LiInGeO₄ (Pnma, orthorhombic)
functional: DFT (r2SCAN)
mean Bader charge on lithium atoms: 0.91 e
mean Bader charge on indium atoms: 2.02 e
mean Bader charge on germanium atoms: 2.40 e
mean Bader charge on oxygen atoms: -1.33 e